{"formula": "monoclinic Sc2PdGe3", "sg": "Cm", "xc": "r2SCAN meta-GGA", "optical dielectric constant (real part, 633 nm)": 1.3, "optical dielectric constant (imaginary part, 633 nm)": 23}
{"formula": "tetragonal CaLa2Ni2", "sg": "P4/mbm", "xc": "r2SCAN meta-GGA", "average Bader charge of La [e]": 0.98, "average Bader charge of Ni [e]": -1.41}
{"formula": "tetragonal MnRh5In4", "sg": "P4/mmm", "xc": "r2SCAN meta-GGA", "volume magnetization μ0M [T]": 0.34, "electron spin polarisation at εF [%]": 10}
{"formula": "tetragonal Zn2PI", "sg": "I-42d", "xc": "r2SCAN with spin–orbit coupling", "SOC-induced split-off energy of the valence band [eV]": 0.42, "valence-band spin splitting [meV]": 0.00, "SOC-induced conduction-band spin splitting [meV]": 0.00}
{"formula": "CsNa2AgCl4", "sg": "Cmcm", "xc": "r2SCAN+rVV10 shifted to the HSE06 gap", "n(0)": 1.67, "high-frequency dielectric constant ε∞": 2.80, "refractive index at 589 nm": 1.70, "long-wavelength birefringence": 0.013, "589 nm birefringence": 0.014, "Abbe number (νd)": 41}
{"formula": "orthorhombic ScMg6Zn6", "sg": "Immm", "xc": "r2SCAN meta-GGA", "interband contribution to ε2 at 3 eV": 11, "interband contribution to ε2 at 5 eV": 2.3}
{"formula": "tetragonal Cu2InO4", "sg": "I41/a", "xc": "HSE06 hybrid DFT", "calculated Eg [eV]": 1.74}
{"formula": "tetragonal CaCuGaGe2", "sg": "I-4m2", "xc": "r2SCAN meta-GGA", "zz component of the Ge electric-field-gradient tensor in its principal axis system [×10²¹ V/m²]": -8.37, "η of the EFG at Ge": 0.34, "Ge quadrupolar coupling constant CQ (absolute value) [MHz]": 39.6, "highest-frequency Ge NQR line [MHz]": 6.54}
{"formula": "rhombohedral Ag6Ga", "sg": "R-3", "xc": "r2SCAN meta-GGA", "average Bader charge of Ag [e]": -0.04, "average Bader charge of Ga [e]": 0.23}
{"formula": "cubic MnFeIrGa", "sg": "F-43m", "xc": "r2SCAN meta-GGA", "interband contribution to ε2 at 0.5 eV": 59, "interband contribution to ε2 at 0.75 eV": 49, "interband contribution to ε2 at 1 eV": 28, "interband contribution to ε2 at 1.25 eV": 23, "interband contribution to ε2 at 1.5 eV": 21, "interband contribution to ε2 at 2 eV": 22}
{"formula": "YRhSi3", "sg": "I4mm", "xc": "r2SCAN meta-GGA", "single-crystal elastic constant C11 [GPa]": 198, "single-crystal elastic constant C12 [GPa]": 83.9, "single-crystal elastic constant C13 [GPa]": 95.4, "single-crystal elastic constant C33 [GPa]": 231, "single-crystal elastic constant C44 [GPa]": 65.9, "single-crystal elastic constant C66 [GPa]": 52.3}
{"formula": "Zr6ZnGa", "sg": "Pm-3", "xc": "r2SCAN meta-GGA", "interband contribution to ε2 at 3 eV": 12, "interband contribution to ε2 at 5 eV": 6.8}
{"formula": "tetragonal LiFeBr4", "sg": "I-4", "xc": "r2SCAN+U+rVV10", "electron density-of-states effective mass [m0]": 15, "300 K effective density of conduction-band states NC [cm^-3]": 1.4e+21, "energy separation to the next conduction band of the same spin [eV]": 0.00, "mh [m0]": 3.1, "density of states effective mass of holes [m0]": 3.3, "effective density of states in the valence band at 300 K [cm^-3]": 1.5e+20}
{"formula": "monoclinic Sr3Ga10GeO20", "sg": "C2/m", "xc": "r2SCAN meta-GGA", "E_above_hull [meV atom⁻¹]": 7, "E_coh [eV atom⁻¹]": 5.09, "crystal density [g/cm^3]": 5.16}
{"formula": "orthorhombic NiGaCrO4", "sg": "Imma", "xc": "r2SCAN+U", "average electron effective mass [m0]": 1.20}
{"formula": "triclinic RbCu2SnF8", "sg": "P-1", "xc": "r2SCAN+U", "DOS at the Fermi level [per eV per atom]": 0.28}
{"formula": "C4H12F6N10Si", "sg": "P-1", "xc": "r2SCAN+rVV10", "modulus of rigidity [GPa]": 11.5, "Young's modulus of elasticity [GPa]": 30.5, "Poisson ratio (ν)": 0.33, "crystal density [g/cm^3]": 1.99, "bulk modulus (K) [GPa]": 24.2, "universal anisotropy index A^U": 4.3}
{"formula": "monoclinic La6Ru2Sn", "sg": "C2/m", "xc": "r2SCAN meta-GGA", "reflectance at 450 nm [%]": 54, "reflectance at 550 nm [%]": 54, "reflectance at 633 nm [%]": 56, "reflectance at 650 nm [%]": 56}
{"formula": "RhAsTe", "sg": "P213", "xc": "HSE06 hybrid DFT", "calculated Eg [eV]": 1.02}
{"formula": "triclinic C14H13F3O5", "sg": "P-1", "xc": "r2SCAN+rVV10", "average electron effective mass [m0]": 4.90}
{"formula": "monoclinic Ba2Ni5Si4", "sg": "C2/m", "xc": "r2SCAN meta-GGA", "optical dielectric constant (real part, 633 nm)": -1.6, "optical dielectric constant (imaginary part, 633 nm)": 12}
{"formula": "monoclinic RbNaInF5", "sg": "C2/c", "xc": "r2SCAN meta-GGA", "effective hole mass parallel to a [m0]": 9.2, "hole effective mass along [010] [m0]": 18}
{"formula": "monoclinic Cr2Ni6Pd", "sg": "C2/m", "xc": "r2SCAN meta-GGA", "atomic volume [Å3/atom]": 11.5}
{"formula": "monoclinic Hf2RhGe", "sg": "P21/m", "xc": "r2SCAN meta-GGA", "Ge 4p orbital occupancy per atom": 3.2, "occupied Ge 4p band center relative to the Fermi level [eV]": -3.39}
{"formula": "monoclinic Ti3Ni5P4", "sg": "Pm", "xc": "r2SCAN meta-GGA", "single-crystal elastic constant C44 [GPa]": 95.3, "single-crystal elastic constant C55 [GPa]": 78.0, "single-crystal elastic constant C66 [GPa]": 103, "single-crystal elastic constant C15 [GPa]": -5.7, "single-crystal elastic constant C25 [GPa]": -2.2, "single-crystal elastic constant C35 [GPa]": -17.6}
{"formula": "orthorhombic Y2ZnTe", "sg": "Cmcm", "xc": "r2SCAN+rVV10", "atomic volume [Å3/atom]": 26.3}
{"formula": "orthorhombic Cs2TlUBr6", "sg": "Pmmn", "xc": "r2SCAN+U", "magnitude of ms(U) with SOC [μB]": 2.66, "total spin moment (SOC included) [μB per formula unit]": 2.90}
{"formula": "orthorhombic YBi3V4O16", "sg": "C222", "xc": "r2SCAN meta-GGA", "average volume of yttrium atoms by Bader partitioning [Å3]": 12.2, "average volume of bismuth atoms by Bader partitioning [Å3]": 16.1, "average volume of vanadium atoms by Bader partitioning [Å3]": 7.5, "average volume of oxygen atoms by Bader partitioning [Å3]": 15.4}
{"formula": "tetragonal Ca2PdCu4As3", "sg": "P-4m2", "xc": "r2SCAN meta-GGA", "position of the reflectivity dip [nm]": 440, "reflectance at the dip minimum [%]": 36}
{"formula": "hexagonal yttrium heptatantalate", "sg": "P-6c2", "xc": "r2SCAN meta-GGA", "average Bader charge of Y [e]": 2.34, "average Bader charge of Ta [e]": 3.08, "average Bader charge of O [e]": -1.26}
{"formula": "Pm2UO6", "sg": "Immm", "xc": "HSE06 hybrid DFT", "remark": "4f levels left out", "calculated Eg [eV]": 3.12}
{"formula": "hexagonal Hf2IrAl3", "sg": "P63/mmc", "xc": "r2SCAN meta-GGA", "modulus of rigidity [GPa]": 104, "Young's modulus of elasticity [GPa]": 257, "Poisson ratio (ν)": 0.24, "crystal density [g/cm^3]": 10.5, "bulk modulus (K) [GPa]": 162, "universal anisotropy index A^U": 0.09}